Within ωB97X-D3(BJ), gaseous NHCl⁺ (triplet, cation of: chlorohydridonitrogen) (remark: a ground state's spin is unsure) is found to have a N–H interatomic distance of 1.034 Å, a N–Cl interatomic distance of 1.515 Å and a chlorine–nitrogen–hydrogen angle of 135 °. Within PBE0-D3(BJ)//ωB97X-D3(BJ), dissociative ionization of gas-phase IrH2Cl2 by electron impact to give IrH2Cl⁺ + Cl + 2e⁻ (remark: not checked against measurements) is found to have a thermodynamic energy threshold E_thr at 0 K of 12.54 eV. Within LAK on r2SCAN geometries, an O atom (bonded to 2 In, 1 Ga and 1 Zn at 1.82 to 2.36 Å) in amorphous In-Ga-Zn oxide (In:Ga:Zn = 2:1:2) (defect-free, quenched sample 2) (remark: such values missed their lab check; a learned potential made the glass) is found to have a ¹⁷O quadrupolar coupling constant C_Q of 2.39 MHz. Ca on Hf's site in monoclinic HfO2 (P21/c) (net spin 0 μB at charge 0 and 1 μB at charge -1, in a metastable form at charge -1) was studied in HSE06 hybrid DFT (remark: one charge is never the lowest (negative U); the carrier changes its orbital on the way; one vibration describes it poorly; the host also self-traps holes; from an extrapolated curve; such barriers missed their lab check, and real ones can be far lower), where its activation barrier for capture of a hole at charge -1, Marcus model equals 0.27 eV. The etch step (*Si)2(*SiH)Si(OH) + H2O(g) + H2O(g) → (*Si)(*SiH)Si(OH)2 + *SiH + H2O(g) (H2O breaking the Si-Si back bond, with a second H2O as the proton's relay) on Si(100)-(2×1), with one H on each dimer atom (1.18 nm² cell) was studied in ωB97M-V//r2SCAN+rVV10 with a CCSD(T) cluster correction (remark: not checked against measurements), where its E_ads of both molecules together before reaction (negative if bound) equals -0.90 eV, its net reaction energy including product desorption, relative to the separated reactants equals -0.31 eV, its reaction energy before product desorption, relative to the separated reactants equals -0.72 eV and its product desorption energy equals 0.41 eV. Mo(CO)6 adsorbed on a full inhibitor layer of butylphosphonic acid (bound by BuPO3H2 + OH* → PC4H10O3* + H2O; 3.4 per nm²), less one molecule per cell, on a-SiO2 with a surface OH coverage of 4.1 per nm² (1.45 nm² supercell) was studied in transition-state theory on r2SCAN+rVV10 (remark: not checked against measurements; one patch of a glass that a learned potential made; the slab has a lower form; with estimated vibrations), where its activation energy of non-dissociative desorption at 250 °C (Arrhenius) equals 0.75 eV, its log₁₀ of the Arrhenius prefactor for desorption of the intact molecule, in s⁻¹, at 250 °C equals 16.4, its log10(k_des/s⁻¹) for molecular desorption at 150 °C equals 7.5, its log10(k_des/s⁻¹) for molecular desorption at 250 °C equals 9.2 and its log10(k_des/s⁻¹) for molecular desorption at 350 °C equals 10.4. Within RPBE//rev-vdW-DF2, the reaction H2* → 2 H* on Mo(110) precovered with 1.1 C6H6 per nm² (1.75 nm² cell) is found to have an activation barrier relative to the adsorbed reactant of 0.07 eV, an Ea of the reverse step, with the products adsorbed apart as the reference of 1.06 eV and an energy of the activated complex relative to the reactant in the gas phase of -0.12 eV. tetragonal ZrO2 in P42/nmc with Ta at 12.5% of the cation sites and cation vacancies at 3.12% of the cation sites for charge neutrality (zero pressure, one Zr27Ta4O64 SQS) was studied in HSE06 hybrid DFT (remark: not checked against measurements; the tetragonal cell is distorted, and is tetragonal only on average), where its tr(ε∞)/3 equals 4.73. An O atom (bonded to 2 In and 2 Ga; to 1 In and 2 Ga without the defect; 3.28 Å from the defect) at an O vacancy holding one H (charge -1; as H on metal; the missing O was bonded to 3 Ga; nearest metals Ga at 1.8 Å, Ga at 2.0 Å, Ga at 2.3 Å, In at 2.8 Å and Ga at 2.9 Å) in amorphous In-Ga-Zn oxide (In:Ga:Zn = 1:4:1) was studied in r2SCAN meta-GGA (remark: such values missed their lab check; a learned potential made the glass; metals trap two of the electrons, and in HSE06 such forms are almost never as stable as charge +1; includes a lasting rearrangement of the glass), where its ¹⁷O quadrupolar coupling constant C_Q equals 4.23 MHz and its quadrupole asymmetry parameter η equals 0.48. Within r2SCAN+rVV10, hexafluorobutadiene adsorbed on hydroxylated anatase TiO2(001), with 4.7 terminal OH per nm² (coverage 0.78 per nm², intact) (remark: the real surface's reconstruction is left out) is found to have a minimum H-bond length, surface O-H···F (H···acceptor distance) of 2.14 Å and a largest-magnitude change in C-F bond length on adsorption (signed) of 0.012 Å. Within binary-encounter-Bethe (BEB) theory on Hartree-Fock orbitals with an ωB97M-V threshold, gaseous GeMe3(OMe) (name: methoxytrimethylgermane) (remark: not checked against measurements) is found to have a total ionization cross section at an incident electron energy of 70 eV of 16.2 Å², a total ionization cross section at an incident electron energy of 100 eV of 15.8 Å², a total ionization cross section at an incident electron energy of 200 eV of 12.6 Å², a total ionization cross section at an incident electron energy of 500 eV of 7.36 Å² and a total ionization cross section at an incident electron energy of 1000 eV of 4.46 Å². Within rev-vdW-DF2, CH2NCH* dissociation to CHNCH* + H* on the CoAl(110) surface exposing both Al and Co (remark: this method missed its lab check) is found to have an activation barrier relative to the adsorbed reactant of 0.90 eV. the reaction HCl* → Cl* + H* on Si-terminated hexagonal MoSi2(10-11) was studied in harmonic transition-state theory on optB88-vdW//rev-vdW-DF2 (remark: the same calculation in rev-vdW-DF2 missed its lab check on barriers), where its log10 k_fwd (s⁻¹) at 200 °C equals 9.7, its log10 k_fwd (s⁻¹) at 300 °C equals 10.0, its log10 k_fwd (s⁻¹) at 400 °C equals 10.2, its log10 of the reverse rate coefficient in s⁻¹ per surface site at 300 °C, for unit coverages of the reacting species equals -1.4 and its log₁₀ of the surface reaction probability per collision from the gas phase at 300 °C equals -1.6. aqueous-phase silicon–nitrogen bond hydrolysis assisted by H3PO4 in silicon nitride modeled as the Si(NH2)F2-N(SiH3)2 cluster (associative attack at 1 molar etchant, with 3 more water molecules included explicitly) was studied in ωB97M-V/C-PCM//B3LYP-D4 (remark: this method missed its lab check; the change with temperature is unreliable; probably overstates the barrier, as another protonated group would leave first; ωB97M-V's Si-N barriers are far below those from measured etch rates), where its log₁₀(k_TST/s⁻¹) per bond (80 °C, [etchant] = 1 M) equals 1.7 and its log₁₀(k_TST/s⁻¹) per bond (160 °C, [etchant] = 1 M) equals 3.1. Within HSE06 hybrid DFT, Hf0.5Zr0.5O2, tetragonal, S.G. P42/nmc, 18.8% of cation sites occupied by Ge (zero pressure, one Hf13Zr13Ge6O64 SQS) (remark: not checked against measurements; the tetragonal cell is distorted, and is tetragonal only on average) is found to have a theoretical energy gap (counting any defect levels) of 5.55 eV. The band of the C-H stretch of CH3 bonded to N (the highest in wavenumber of 3 such; 3 modes per cell) at the reacting site after the step N-H* + Hf(NMe2)4 → N-Hf(NMe2)3* + HNMe2 on β-Si3N4(0001) with 6.0 NH2/nm² and 6.0 NH/nm² (cell area 1.5 nm²) was studied in r2SCAN+rVV10 (remark: the product may have lower forms), where its average length of the bonds undergoing the stretching vibration equals 1.092 Å and its k∥ (Cartesian, interatomic, along the bond) equals 29.5 eV/Å². polar orthorhombic (Pca21) ZrO2 with Ge on 6.25% of the cation sites (uniform switching with polar-spacer interchange, (001) film, ε_biax = -3%, one quasirandom Zr30Ge2O64 cell) was studied in GGA-PBEsol (remark: the same calculation in r2SCAN+rVV10 missed its lab check; real films switch at far lower fields), where its intrinsic coercive field from the maximum slope of the switching path, forward equals 7.3 MV/cm and its ideal coercive field from the steepest point of the switching energy profile, backward equals 7.3 MV/cm. CdZr2 (I4/mmm) (r2SCAN-optimized geometry) was studied in HSE06 + Boltzmann transport with a constant mean free path (remark: the same calculation in r2SCAN missed its lab check), where its apparent Hall density at T = 295 K based on the magnitude of the average RH equals 1.76 ×10²² cm⁻³ and its μH(295 K) per nm of mean free path equals 2.40 cm²/Vs. Within r2SCAN meta-GGA, O interstitial in an amorphous Ga-Zn mixed oxide (Ga:Zn = 1:1 by moles of metal) (charge 0, as a peroxide ion, with O bonded to Ga at 1.98 Å, Zn at 2.15 Å, and O bonded to Ga at 1.92 Å, Zn at 1.98 Å, Zn at 2.15 Å) (remark: a learned potential made the glass) is found to have an O–O bond distance of 1.494 Å, a highest harmonic vibrational frequency of the defect atoms (host fixed) of 809 cm⁻¹ and a Bader charge averaged over those O atoms of -0.73 e. Within HSE06 on r2SCAN geometries, an O atom (bonded to 1 In and 2 Ga; 3.35 Å from the defect) at an O vacancy holding two H (charge +2; as one H on metal and a hydroxyl; the missing O was bonded to 1 In and 2 Ga; nearest metals Ga at 1.8 Å, In at 2.1 Å, Ga at 2.2 Å, In at 3.3 Å and Ga at 3.6 Å) in non-crystalline In-Ga oxide of metal composition In:Ga = 1:2 (remark: such values missed their lab check; a learned potential made the glass; the structure isn't a minimum in HSE06) is found to have a ¹⁷O quadrupolar coupling constant C_Q of 4.76 MHz. Within r2SCAN meta-GGA, a germanium-on-aluminum substitution neighboring a vacant oxygen site (GeAl–VO) in alpha-alumina (R-3c) (q = -1) (remark: such values missed their lab check) is found to have an initial-state chemical shift of the oxygen 1s binding energy for one atom 3.1 Å from the centre of the defect, referenced to the perfect lattice of -0.21 eV, an initial-state O 1s BE shift vs. pristine bulk (one atom at 3.2 Å from the defect center, lower-valued of 2 distinct environments there) of -1.14 eV, an initial-state chemical shift of the oxygen 1s binding energy, referenced to the perfect lattice, for the atom with the higher value of 2 distinct kinds lying 3.2 Å from the centre of the defect of -0.25 eV, an initial-state chemical shift of the oxygen 1s binding energy for one atom 3.3 Å from the centre of the defect, referenced to the perfect lattice of -0.34 eV, an initial-state chemical shift of the oxygen 1s binding energy for one atom 4.5 Å from the centre of the defect, referenced to the perfect lattice of -0.57 eV and an initial-state chemical shift of the oxygen 1s binding energy for one atom 4.9 Å from the centre of the defect, referenced to the perfect lattice of -0.66 eV. A Zn atom (bonded to 3 O; 3.51 Å from the defect) at an O vacancy (charge 0; the missing O was bonded to 2 In and 1 Zn; nearest metals Zn at 1.7 Å, In at 1.8 Å, In at 2.2 Å, Zn at 2.7 Å and Zn at 3.1 Å) in InGaZnO4 in the amorphous state was studied in r2SCAN meta-GGA (remark: such values missed their lab check; a learned potential made the glass), where its QCC C_Q for Zn-67 equals 52.3 MHz and its quadrupole asymmetry parameter η equals 0.25. an isolated pair of neutral N and Nb atoms (lowest electronic state found, spin-unrestricted) was studied in scalar-relativistic Hartree-Fock (remark: unlike r2SCAN's), where its number of unpaired electrons (nα − nβ) at r = 0.7 Å equals 4, its number of unpaired electrons (nα − nβ) at r = 0.8 Å equals 4, its number of unpaired electrons (nα − nβ) at r = 0.9 Å equals 2 and its number of unpaired electrons (nα − nβ) at r = 1 Å equals 2. Within HSE06 on r2SCAN geometries, a Ga atom (neighbours O at 1.83, 1.91, 1.99, 2.03 and 2.20 Å; nearest metal Zn at 2.98 Å; 2.49 Å from the defect) at an O vacancy (charge +2; the missing O was bonded to 1 In, 1 Ga and 2 Zn; nearest metals Zn at 1.7 Å, In at 2.3 Å, Ga at 2.5 Å, Zn at 3.1 Å and Zn at 3.3 Å) in amorphous InGaZnO_x (In/Ga/Zn molar ratio 1/1/2) (remark: such values missed their lab check; a learned potential made the glass; includes a lasting rearrangement of the glass) is found to have a C_Q(⁷¹Ga) of -28.2 MHz and a quadrupole asymmetry parameter η of 0.35. Within B2GP-PLYP-D3(BJ)//ωB97X-D3(BJ), the gas-phase dissociation SiCl3(dmae) → SiCl2(dmae) + Cl (dmae: 2-dimethylaminoethoxo) (remark: not checked against measurements) is found to have a BDE at 0 K of 4.47 eV. Within transition-state theory on r2SCAN-D4//PBE0-D3(BJ), the gas-phase reaction TiCl3(NEtMe) → TiHCl3 + MeN=CHMe (remark: not checked against measurements; the saddle lies below the separated products) is found to have a decadic logarithm of k∞ in s⁻¹ at a temperature of 200 °C of -9.9, a decadic logarithm of k∞ in s⁻¹ at a temperature of 300 °C of -5.9 and a decadic logarithm of k∞ in s⁻¹ at a temperature of 400 °C of -3.0. the reaction Al(acac)(CH3)* → Al(CH3)* + acac* on Ru(0001) (acac: acetylacetonate) was studied in RPBE//rev-vdW-DF2 (remark: this method puts whole depositions too far uphill), where its surface reaction energy ΔE, each adsorbate in its own cell equals 0.75 eV. gaseous ZnFCl⁺ (doublet, cation of: chlorofluorozinc) was studied in ωB97X-D3(BJ), where its energy of zero-point vibrations equals 0.075 eV. Within binary-encounter-Bethe (BEB) theory on Hartree-Fock orbitals with an ωB97M-V threshold, gaseous In(O2CH)3 (name: tris(formato)indium) (remark: not checked against measurements) is found to have a total ionization cross section at an incident electron energy of 100 eV of 16.6 Å², a total ionization cross section at an incident electron energy of 200 eV of 14.7 Å², a total ionization cross section at an incident electron energy of 500 eV of 9.38 Å² and a total ionization cross section at an incident electron energy of 1000 eV of 5.90 Å². m-phase ZrO2 (P21/c) containing zinc at 3.12% and molybdenum at 3.12% of all cations (zero pressure, one Zr30ZnMoO64 SQS) was studied in HSE06 hybrid DFT (remark: not checked against measurements), where its tr(ε∞)/3 equals 4.58. The reaction O-H* + MoO2Br2 → O-MoO2Br* + HBr on hydroxylated m-ZrO2(-111) with 4.5 bridging OH/nm² (1.33 nm² supercell, gas pressure 10 Pa) was studied in transition-state theory on optB88-vdW//r2SCAN+rVV10 (remark: r2SCAN+rVV10 missed its lab check on sticking probabilities; includes a rearrangement of the surface; the adsorbed molecule has a nearly broken bond; with estimated vibrations), where its base-10 logarithm of the per-site net rate in s⁻¹ at 150 °C, assuming no competing reactions equals 4.2, its base-10 logarithm of the per-site net rate in s⁻¹ at 250 °C, assuming no competing reactions equals 4.1, its base-10 logarithm of the per-site net rate in s⁻¹ at 350 °C, assuming no competing reactions equals 4.1 and its base-10 logarithm of the per-site net rate in s⁻¹ at 450 °C, assuming no competing reactions equals 4.1. The reaction O-H* + MoCl5 → O-MoCl4* + HCl at a full inhibitor layer of butylphosphonic acid (bound by BuPO3H2 + OH* → PC4H10O3* + H2O; 4.7 per nm²), less one molecule per cell, on a-Ta2O5 with a surface OH coverage of 4.7 per nm² (1.27 nm² supercell, gas pressure 10 Pa) was studied in transition-state theory on HSE06-D3(BJ)//r2SCAN+rVV10 (remark: not checked against measurements; from a constrained structure, not a true saddle; one patch of a glass that a learned potential made; the reference layer relaxed to a lower form; the slab has a lower form; with estimated vibrations), where its log10 of the first-order rate constant for reaction of the adsorbed species, in s⁻¹, at 400 °C equals -5.9.